Simulation summary

| formula | symmetry | system | functional | remark | isotropic HFCC for lanthanum-139 [MHz] | anisotropic ¹³⁹La hyperfine coupling constant b (A∥ = a + 2b) [MHz] |
|---|---|---|---|---|---|---|
| hexagonal La<sub>2</sub>O<sub>3</sub> | P-3m1, No. 164 | H–Sr defect pair (H<sub>i</sub>–Sr<sub>La</sub>), charge -1, spin 1/2, about Cs symmetry, nucleus: La with 7 O at 2.32 to 2.77 Å, 4.78 Å from the atom with the most spin, mean of 2 alike | DD-PBE0 on HSE06 geometries | this charge is never the stable one; the isotropic part lacks core polarization | 25.0 | 3.84 |